First-principles data

* Ag6BrF23K6 (space group Fmm2, No. 42): DFT (r2SCAN) formation energy -1.87 eV/atom
* AlGe3MoN5 (space group Pca21): DFT (r2SCAN) formation energy -0.49 eV/atom